{"formula": "one Cd atom on free-standing monolayer h-BN with a four-atom hole (one N and its three neighbours)", "case": "where it lands", "xc": "r2SCAN+rVV10", "Bader charge of Cd [e]": 1.25, "Hirshfeld moment of Cd [μB]": 0.00, "net spin moment [μB]": 2, "shortest Cd-N distance [Å]": 2.45}